DFT results

compound & case & functional & remark & complexation free energy at 25 °C (reactant complex minus separated reactants) [kJ/mol] \\
\hline
Zr–O bond cleavage in ZrF$_3$-OZr(OH)$_3$ (a cluster model of ZrO$_2$) by HCl in aqueous solution & 3 further explicit waters, etchant at 1 mol/L, its parts already together, a path on which the metal first binds the new group & PBE0-D3(BJ)/SMD//B3LYP-D4 & this method missed its lab check; includes the metal's uptake of water; the metal may hold too few waters; forms with a further bridge, which can be much lower, were left out & -87.7 \\